Calculated properties

| crystal | symmetry | method | volume, as a learned potential alone relaxes it [Å³ per atom] | formation energy, as a learned potential alone relaxes it [eV per atom] | energy above rivals, as a learned potential alone relaxes it [meV per atom] |
|---|---|---|---|---|---|
| monoclinic S₄ScTa | P2/c, No. 13 | a learned potential, which relaxed it where DFT didn't | 20.93 | -1.502 | 27 |
| hexagonal BaTe₂Y | P6₃/mmc, No. 194 | a learned potential, which relaxed it where DFT didn't | 33.97 | -1.775 | 50 |